compound & system & functional & remark & lower end of the Cu–Cu bond-length range [angstrom] & longest Cu–Cu bond length [angstrom] & copper–germanium bond distance to the adsorbate [angstrom] \\
\hline
pristine Cu(111) & surface Cu atom (bonded to 9 Cu, and to Ge of the adsorbate; level with the adsorbate-free surface's top heavy atom) beside reacted Ge2H6 (split into Ge2H5 (on Cu) and H (on Cu)), surface concentration Γ = 1.14 nm⁻² & r2SCAN+rVV10 & other products may be lower & 2.50 & 2.58 & 2.56 \\